Computed values

tetragonal BePbCd$_2$S$_4$ (space group I$\bar{4}$2m, No. 121) / PBEsol / directional harmonic mean hole mass ⟨1/m$_h$*⟩⁻¹: 0.482 m_e / Γ-point frequency of the computational cell's topmost phonon branch: 498.7 cm⁻¹
tetragonal Ni$_2$RhAl (space group P4/mmm, No. 123) / r²SCAN / softest optical mode frequency at q = 0 (negative if unstable): 172.7 cm⁻¹
orthorhombic Co$_4$Ni (space group Immm, No. 71), +1.2% (100) biaxial strain / PET-OMat-S (machine-learned potential) / E(ε) − E(0): 3.721 meV per atom / mean in-plane stress σ$_∥$ (positive = tensile): 4.522 GPa
orthorhombic LaGaSe$_2$ (space group Pmn2$_1$, No. 31) / r²SCAN / heat of formation: -1.57 eV per atom